Computed values

Formula	Symmetry	System	Functional	Remark	Result
CdZnO2	P4/mmm	-	RPBE	doubtful	D(E) averaged from about 0.2 eV below to about 0.2 eV above E_F 0.040 states/eV per atom
PdPtSi2	Pmn21	-3% biaxial strain in (001), no Poisson relaxation	TPSS	-	D(E) averaged from about 0.2 eV below to about 0.2 eV above E_F 0.272 states/eV per atom
Pb3Sn2Si3	Pm	(001) plane strained biaxially by -0.8%	DFT-PBE	-	a-axis length 7.569 Å; b-axis length 3.944 Å; c 8.464 Å; ρ_calc 6.199 g/cm³; average nearest-neighbor distance 2.593 Å; min. Si–1NN distance 2.359 Å
GaIn3As3Sb	Pmm2	-	MACE-MPA-0 (machine-learned potential)	-	volume 29.8 Å³/atom
SnGeSeTe	R3m	(0001) plane strained biaxially by -1.5%	B3LYP	doubtful: the step to a band edge, which was taken from another method's bands, may not hold here	computed direct gap E_g,dir 0.901 eV
Fe6CoNi5	P4/mmm	+3% biaxial strain in the (001) plane, other dimensions held	DFT-PBEsol	doubtful	ΔE vs. the undeformed cell 24.30 meV atom⁻¹
LiBiHf2O6	C2/m	+0.8% biaxial strain in the (001) plane	DFT-PBE	-	longest Hf–neighbour distance in the first coordination sphere 2.103 Å; strain perpendicular to the (001) plane -0.779 %
Fe2Co4InGe	R-3m	-	DFT-r2SCAN	-	magnetization M 1.38 μ_B/atom
Al4PAs2Sb	I-42m	-	DFT-PBE	-	θ_D from the mean sound velocity 381.6 K
Al3PAs2	P3m1	-1% uniaxial strain along [11-20]	MACE-MPA-0 (machine-learned potential)	-	volume 22.3 Å³/atom
KIr4O8	I4/m	+2% uniaxial strain along [001]	vdW-DF2	doubtful: the average over energy may be far from the value at the Fermi level itself, and can even change the other way	D(E) averaged from about 0.4 eV below to about 0.4 eV above E_F 0.550 states/eV per atom
Ti3HfO8	Pmmm	-	PET-OMAD-S+D3(BJ) (machine-learned potential)	-	volume 10.7 Å³/atom
NdSmLi2	Fm-3m	-	DFT-PBEsol	-	formation energy from the elements 0.18 eV per atom
Ce2Cl3Br3	Pm	-3.6% uniaxial strain parallel to [010]	PBE+D3	-	maximum local spin moment 0.951 μB
Ru2LaKO6	I-42m	(001) plane strained biaxially by +1.5%	LAK	-	magnetization M 0.40 μ_B/atom
ZrSrTe6	-	freestanding sheet, +1.2% in-plane biaxial strain	DFT-PBE	-	D(E) averaged from about 0.2 eV below to about 0.2 eV above E_F 0.437 states/eV per atom; ΔE vs. the undeformed cell 3.850 meV atom⁻¹; mean normal membrane stress (tension positive) 1.963 N/m